We ran SevenNet-l3i5 (machine-learned potential) on PdCoNi6 [R-3m] and found that its frequency of the lowest Γ-point optical mode (negative values denote imaginary frequencies) is 72.51 cm-1.

We ran r2SCAN meta-GGA on SnGe11 [P3m1] and found that its frequency of the lowest Γ-point optical mode (negative values denote imaginary frequencies) is 37.45 cm-1.